{"formula": "α-cristobalite SiO2(101) with 4.9 single silanols per nm²", "case": "band of the O-H stretch of hydrogen-bonded OH bonded to Si (one mode per cell) at the reacting site before the step Hf-O-H* + Ti(OMe)4 → Hf-O-Ti(OMe)3* + MeOH (earlier: HfCl4 binds at O-H and loses Cl as HCl, then H2O replaces the grafted group's Cl with OH, releasing HCl (three times)), 1.6 nm² cell", "xc": "GGA-PBEsol", "remark": "not checked against measurements; rough, from few k-points", "IR intensity per cell summed over both in-plane directions [km/mol]": 1700}